Computed values

* C8H4P2 (space group P2_1/c): r2SCAN+D4 (remark: doubtful) CBM effective mass 1.44 m₀